First-principles data

DFT-r2SCAN predicts that the interface between NbSb and a-Al₂O₃ (remark: a learned potential made the glass; this method failed a lab check: effective work function on HfO₂) has an EWF of 4.490 eV.

DFT-r2SCAN predicts that the interface between Ca₃Zr and a-Al₂O₃ (remark: a learned potential made the glass; this method failed a lab check: effective work function on HfO₂) has an EWF of 3.418 eV.

DFT-r2SCAN predicts that the interface between largely disordered Lu and a-HfO₂, with 2 O/nm² at the interface (remark: a learned potential made the glass; this method failed its lab check) has an EWF of 3.378 eV.

DFT-r2SCAN predicts that the interface between crystalline TaWN₂ and a-ZrO₂, with 7 O/nm² at the interface (remark: a learned potential made the glass; this method failed its lab check) has an EWF of 4.849 eV.

DFT-r2SCAN predicts that crystalline IrPd on amorphous ZrO2 with 2 O/nm² between them (remark: a learned potential made the glass; this method failed its lab check) has an EWF of 5.438 eV.

DFT-r2SCAN gives the interface between PdZr and a-ZrO₂ (remark: a learned potential made the glass; this method failed a lab check: effective work function on HfO₂) an EWF of 3.813 eV.

DFT-r2SCAN predicts that the interface between IrRh and a-Al₂O₃ (remark: a learned potential made the glass; this method failed a lab check: effective work function on HfO₂) has an EWF of 4.899 eV.

DFT-r2SCAN gives the interface between crystalline W₃Ti and a-HfO₂, with 4.5 O/nm² at the interface (remark: a learned potential made the glass; this method failed its lab check) an EWF of 4.002 eV.